Relaxed structures from a DFT study of the aqueous cleavage of the Si-N bond of SiF3-N(CH3)2 (a cluster model of SiCN) by HF; 3 further explicit waters

They can include metastable forms and fragments. Learned potentials proposed many of the starting structures.

The reactants' complex (2 C, 4 F, 13 H, 1 N, 3 O and 1 Si atoms, singlet), relaxed in B3LYP-D4 in a continuum of water:
24
pbc="F F F"
C 2.4 -1.109 -0.824
N 1.411 -0.015 -0.821
C 0.94 0.352 -2.17
Si 1.448 1.147 0.388
F 0.089 1.971 0.417
F 2.596 2.251 0.297
F 1.647 0.472 1.814
F -2.744 -0.006 -0.917
O -1.027 -1.444 -0.044
O -2.991 1.252 1.551
O -1.395 -0.769 2.536
H 3.301 -0.832 -1.397
H 1.951 -2.001 -1.286
H 2.696 -1.365 0.203
H 0.191 1.154 -2.113
H 1.776 0.687 -2.807
H 0.47 -0.526 -2.64
H -1.998 -0.635 -0.573
H -0.166 -1.041 -0.297
H -1.097 -1.293 0.94
H -3.032 0.899 0.637
H -3.907 1.235 1.868
H -1.963 0.007 2.306
H -0.595 -0.392 2.932

The products' complex (2 C, 4 F, 13 H, 1 N, 3 O and 1 Si atoms, singlet), relaxed in B3LYP-D4 in a continuum of water:
24
pbc="F F F"
C 2.521 0.793 0.071
N 1.131 0.469 0.468
C 0.559 1.369 1.496
Si -2.205 0.642 -1.619
F -1.987 -0.148 -0.122
F -3.086 -0.633 -2.138
F -2.449 1.421 -3.096
F -3.016 1.83 -0.847
O -1.398 -2.78 0.315
O 1.071 -2.211 1.359
O -0.55 0.682 -1.789
H 3.171 0.727 0.953
H 2.551 1.811 -0.34
H 2.848 0.072 -0.689
H 0.545 2.395 1.108
H 1.178 1.319 2.401
H -0.463 1.04 1.721
H 0.187 -2.496 1.017
H -1.666 -1.865 0.09
H 1.1 -0.518 0.82
H 1.008 -2.292 2.322
H -1.35 -3.244 -0.535
H -0.222 1.119 -2.588
H 0.523 0.497 -0.379

An intermediate (2 C, 4 F, 13 H, 1 N, 3 O and 1 Si atoms, singlet), relaxed in B3LYP-D4 in a continuum of water:
24
pbc="F F F"
C -1.668 2.105 0.516
N -1.471 0.636 0.406
C -2.785 -0.053 0.311
Si -0.113 0.014 -0.891
F -0.026 1.535 -1.579
F 1.158 -0.54 -1.87
F -1.279 -0.5 -1.962
F -0.108 -1.422 -0.026
O 2.853 -1.006 1.313
O 2.906 -2.462 -0.973
O 1.14 0.637 0.369
H -2.125 2.479 -0.407
H -0.702 2.598 0.671
H -2.33 2.32 1.366
H -3.395 0.206 1.189
H -2.631 -1.137 0.278
H -3.3 0.272 -0.6
H -1.063 0.339 1.298
H 2.965 -1.636 0.554
H 1.81 -0.032 0.776
H 2.299 -1.833 -1.416
H 2.503 -1.538 2.046
H 1.63 1.433 0.106
H 3.734 -2.413 -1.475

An intermediate (2 C, 4 F, 13 H, 1 N, 3 O and 1 Si atoms, singlet), relaxed in B3LYP-D4 in a continuum of water:
24
pbc="F F F"
C -0.346 0.738 1.547
N -1.11 -0.022 0.542
C -2.124 -0.853 1.216
Si -1.405 0.616 -1.062
F -2.496 -0.601 -1.474
F -0.448 0.126 -2.312
F -2.571 1.734 -1.369
F -0.31 1.925 -0.852
O 0.787 -1.955 0.028
O 2.735 -0.86 -1.041
O 2.351 1.633 -1.09
H -0.946 1.55 1.998
H 0.562 1.173 1.118
H -0.044 0.055 2.357
H -2.621 -1.523 0.508
H -2.892 -0.233 1.715
H -1.636 -1.466 1.991
H 1.385 1.795 -0.991
H 1.023 -2.308 0.901
H 0.077 -1.256 0.194
H 1.893 -1.339 -0.574
H 2.788 -1.169 -1.963
H 2.579 0.174 -1.06
H 2.769 2.066 -0.328

An intermediate (2 C, 4 F, 13 H, 1 N, 3 O and 1 Si atoms, singlet), relaxed in B3LYP-D4 in a continuum of water:
24
pbc="F F F"
C -0.32 0.156 -2.55
N -0.31 -0.623 -1.281
C -0.666 -2.045 -1.543
Si 1.274 -0.386 -0.212
F 0.584 -1.294 0.939
F 0.998 1.21 -0.228
F 2.156 -1.078 -1.381
F 2.638 -0.167 0.738
O -0.852 0.913 2.88
O -2.217 0.544 0.525
O 1.894 1.297 3.046
H -1.297 0.037 -3.037
H 0.466 -0.221 -3.217
H -0.146 1.216 -2.334
H -1.639 -2.084 -2.053
H 0.099 -2.5 -2.185
H -0.728 -2.592 -0.596
H 2.304 0.832 2.292
H -1.251 1.555 3.486
H -1.718 0.729 1.359
H -2.471 1.416 0.188
H -1.066 -0.227 -0.682
H 0.119 1.088 2.921
H 2.148 2.225 2.929

An intermediate (2 C, 4 F, 13 H, 1 N, 3 O and 1 Si atoms, singlet), relaxed in B3LYP-D4 in a continuum of water:
24
pbc="F F F"
C -0.651 -1.434 -1.446
N -0.67 0.055 -1.475
C -1.374 0.536 -2.695
Si -1.293 0.872 0.215
F -1.107 2.326 -0.495
F -2.712 0.112 -0.046
F -1.893 1.57 1.613
F 3.233 -0.467 2.739
O 0.733 0.527 3.492
O 2.493 -0.676 0.44
O -0.003 0.174 0.949
H -1.683 -1.802 -1.393
H -0.177 -1.813 -2.362
H -0.091 -1.779 -0.572
H -2.433 0.256 -2.631
H -0.928 0.07 -3.584
H -1.284 1.626 -2.767
H 0.307 0.357 -1.562
H 1.636 0.158 3.408
H 2.952 -0.051 -0.144
H 2.964 -0.554 1.761
H 1.552 -0.362 0.488
H 0.142 0.335 1.922
H 0.288 -0.036 4.145

An intermediate (2 C, 4 F, 13 H, 1 N, 3 O and 1 Si atoms, singlet), relaxed in B3LYP-D4 in a continuum of water:
24
pbc="F F F"
C -2.005 -0.358 -1.104
N -1.569 0.652 -0.109
C -2.689 1.004 0.797
Si 0.191 0.306 0.775
F 1.836 0.158 1.357
F 0.213 -1.291 0.247
F 0.847 0.777 -0.771
F 0.183 1.945 1.219
O 3.547 -1.266 0.166
O 2.584 -0.763 -2.04
O -0.497 -0.197 2.26
H -2.889 0.012 -1.645
H -1.194 -0.549 -1.815
H -2.262 -1.29 -0.586
H -2.999 0.113 1.355
H -2.366 1.78 1.5
H -3.539 1.376 0.206
H -1.356 1.501 -0.642
H 3.452 -2.211 0.386
H 3.201 -1.105 -0.853
H 3.172 -0.234 -2.604
H 2.887 -0.748 0.734
H -0.631 0.533 2.878
H 1.884 -0.144 -1.712
